Task: estimate the LDA result for rhombohedral MgY2 in R32, no. 155.
Answer: N(E) within ~0.4 eV of EF 1.265 states/eV per atom